{"compound": "PbS2", "space_group": "I4/mcm, #140", "system": "[100] axis strained uniaxially by +3.6%", "method": "LDA", "elastic strain energy [meV per atom]": 3.898, "uniaxial stress σ (positive in tension) [GPa]": 1.611}
{"compound": "InN", "space_group": "F-43m", "system": "-1.2% uniaxial strain along [111]", "method": "GFN1-xTB (tight binding)", "elastic strain energy [meV per atom]": 0.721, "uniaxial stress σ (positive in tension) [GPa]": -1.094}
{"compound": "Sr2CuInO3S", "space_group": "P4/nmm, #129", "system": "+1.6% biaxial (001) strain at constant perpendicular cell length", "method": "r2SCAN", "elastic strain energy [meV per atom]": 6.145, "average in-plane stress (tensile positive) [GPa]": 3.648}
{"compound": "In2Bi2Se5", "space_group": "P-3m1, #164", "system": "(0001) in-plane biaxial strain of -1.5%", "method": "r2SCAN+D3(BJ)", "elastic strain energy [meV per atom]": 2.924, "average in-plane stress (tensile positive) [GPa]": -0.994}
{"compound": "ordered WSe1.25Te0.75", "space_group": "P3m1, #156", "system": "[1-100] axis strained uniaxially by +3%", "method": "rVV10", "elastic strain energy [meV per atom]": 8.901, "uniaxial stress σ (positive in tension) [GPa]": 4.001}
{"compound": "NiAs-type NbS", "system": "(10-10) in-plane biaxial strain of -3%", "method": "MACE-MPA-0 (machine-learned potential)", "elastic strain energy [meV per atom]": 27.17, "average in-plane stress (tensile positive) [GPa]": -9.123}
{"compound": "LaAlTe2", "space_group": "Pm", "system": "-3.6% uniaxial strain along [001]", "method": "r2SCAN+SOC", "elastic strain energy [meV per atom]": 12.13, "uniaxial stress σ (positive in tension) [GPa]": -3.706}
{"compound": "ordered Mg0.25Hg0.75S0.5Te0.5", "space_group": "R3m, #160", "system": "(0001) in-plane biaxial strain of -1%", "method": "PBEsol+D3(BJ)", "elastic strain energy [meV per atom]": 1.533, "average in-plane stress (tensile positive) [GPa]": -0.813}
{"compound": "Sc3Ni2Zn", "space_group": "P4/mmm, #123", "system": "+2.4% biaxial (100) strain at constant perpendicular cell length", "method": "PET-OMat-S (machine-learned potential)", "elastic strain energy [meV per atom]": 11.45, "average in-plane stress (tensile positive) [GPa]": 4.307}
{"compound": "hcp Au", "space_group": "P63/mmc, #194", "system": "[11-20] axis strained uniaxially by +1%", "method": "OFR2", "remark": "doubtful: the k-mesh, or the interpolation on it, may be too coarse", "elastic strain energy [meV per atom]": 0.736, "uniaxial stress σ (positive in tension) [GPa]": 1.319}
{"compound": "Sn3S2Se4", "space_group": "Cm", "system": "+0.5% biaxial strain in the (001) plane", "method": "rVV10", "elastic strain energy [meV per atom]": 0.264, "average in-plane stress (tensile positive) [GPa]": 0.326}
{"compound": "TiTaMnNi", "space_group": "F-43m, #216", "system": "(001) in-plane biaxial strain of +1%", "method": "PET-MAD-S 1.6 (machine-learned potential)", "elastic strain energy [meV per atom]": 0.215, "average in-plane stress (tensile positive) [GPa]": 0.371}
{"compound": "chalcopyrite CuAlS2", "system": "[001] axis strained uniaxially by +2%", "method": "PET-MAD-S 1.6 (machine-learned potential)", "elastic strain energy [meV per atom]": 1.297, "uniaxial stress σ (positive in tension) [GPa]": 1.147}
{"compound": "Ga2NP", "space_group": "R3m", "system": "+2% uniaxial strain along [1-100]", "method": "PET-MAD-S 1.6 (machine-learned potential)", "elastic strain energy [meV per atom]": 3.089, "uniaxial stress σ (positive in tension) [GPa]": 3.098}
{"compound": "CsIrTe2", "space_group": "R-3m, #166", "system": "[0001] axis strained uniaxially by +0.75%", "method": "r2SCAN+D3(BJ)-ATM", "elastic strain energy [meV per atom]": 0.275, "uniaxial stress σ (positive in tension) [GPa]": 0.385}
{"compound": "CaO2", "space_group": "C2/c, #15", "system": "+3% strain along [010], no Poisson relaxation", "method": "r2SCAN", "elastic strain energy [meV per atom]": 5.746, "uniaxial stress σ (positive in tension) [GPa]": 4.888}
{"compound": "BeNaAgSiSe4", "space_group": "I-4", "system": "-2.4% uniaxial strain along [110]", "method": "MACE-MPA-0+D3(BJ) (machine-learned potential)", "elastic strain energy [meV per atom]": -0.790, "uniaxial stress σ (positive in tension) [GPa]": 0.132}
{"compound": "ordered In0.2Al0.8As0.4Sb0.6", "space_group": "Cm, #8", "system": "[010] axis strained uniaxially by +2%", "method": "PBEsol", "elastic strain energy [meV per atom]": 2.614, "uniaxial stress σ (positive in tension) [GPa]": 1.519}
{"compound": "LiIrTe2", "space_group": "P-3m1", "system": "+2.25% shear strain between [11-20] and [1-100]", "method": "B1WC", "elastic strain energy [meV per atom]": 1.920, "shear stress [GPa]": 1.291}
{"compound": "AgSeO3", "space_group": "P21/m, #11", "system": "(001) in-plane biaxial strain of +4.5%", "method": "r2SCAN", "elastic strain energy [meV per atom]": 18.60, "average in-plane stress (tensile positive) [GPa]": 4.863}
{"compound": "BaYCuSe3", "space_group": "Cmcm, #63", "system": "-3% biaxial (001) strain at constant perpendicular cell length", "method": "r2SCAN", "elastic strain energy [meV per atom]": 19.78, "average in-plane stress (tensile positive) [GPa]": -4.375}
{"compound": "GeC", "space_group": "R-3m, #166", "system": "(0001) in-plane biaxial strain of -0.5%", "method": "r2SCAN", "elastic strain energy [meV per atom]": 0.951, "average in-plane stress (tensile positive) [GPa]": -2.350}
{"compound": "GaN", "system": "[0001]–[1-100] shear strain: +4.5%", "method": "LDA", "elastic strain energy [meV per atom]": 6.579, "shear stress [GPa]": 4.069}
{"compound": "rhombohedral LaGaO3", "system": "+3.6% strain along [1-100], no Poisson relaxation", "method": "r2SCAN", "elastic strain energy [meV per atom]": 14.34, "uniaxial stress σ (positive in tension) [GPa]": 10.34}
{"compound": "Mn3Co4Ge", "space_group": "I4/mmm, #139", "system": "(100) in-plane biaxial strain of +1.6%", "method": "HSE06", "remark": "doubtful", "elastic strain energy [meV per atom]": 3.762, "average in-plane stress (tensile positive) [GPa]": 2.415}
{"compound": "In4GaAsSb4", "space_group": "Imm2", "system": "-2.4% biaxial strain in the (001) plane", "method": "r2SCAN", "elastic strain energy [meV per atom]": 8.602, "average in-plane stress (tensile positive) [GPa]": -1.811}
{"compound": "MgHg5Se4Te2", "space_group": "P3m1, #156", "system": "(0001) in-plane biaxial strain of +1%", "method": "PET-MAD-S 1.6 (machine-learned potential)", "elastic strain energy [meV per atom]": 1.399, "average in-plane stress (tensile positive) [GPa]": 0.712}
{"compound": "In3Ga3Sb2P4", "space_group": "Cm, #8", "system": "+1.6% biaxial (001) strain at constant perpendicular cell length", "method": "PBEsol", "elastic strain energy [meV per atom]": 5.592, "average in-plane stress (tensile positive) [GPa]": 2.152}
{"compound": "BeAl2Te3Se", "space_group": "P1, #1", "system": "[100] axis strained uniaxially by +1.5%", "method": "PET-MAD-S 1.6 (machine-learned potential)", "elastic strain energy [meV per atom]": 0.854, "uniaxial stress σ (positive in tension) [GPa]": 0.675}
{"compound": "Ba2PbF6", "space_group": "Immm", "system": "+0.8% biaxial strain in the (010) plane", "method": "optB88-vdW", "elastic strain energy [meV per atom]": 0.799, "average in-plane stress (tensile positive) [GPa]": 0.835}
{"compound": "SrHgIn2Ge", "space_group": "I4mm, #107", "system": "(110) in-plane biaxial strain of -0.8%", "method": "mBEEF", "elastic strain energy [meV per atom]": 0.872, "average in-plane stress (tensile positive) [GPa]": -0.501}
{"compound": "ordered Cd0.5Zn0.5Te", "space_group": "R3m, #160", "system": "[1-100]–[0001] shear strain: +4.5%", "method": "LDA", "elastic strain energy [meV per atom]": 2.830, "shear stress [GPa]": 0.651}